DFT results

rev-vdW-DF2 run on OH-terminated α-cristobalite SiO2(101) with 4.9 single Si-OH groups per nm², band of the Si-O stretch of O bonded to Hf and Si (mixed with the Hf-O stretch of O bonded to Hf and Si; motion of the slab's own bonds; one mode per cell) at the reacting site after the step O-HfCl3* + HCOOH → O-HfCl2(O2CH)* + HCl (earlier: HfCl4 binds at O-H and loses Cl as HCl), 1.6 nm² cell (remark: the product may have lower forms) finished: bond length averaged over the stretching bonds = 1.629 Å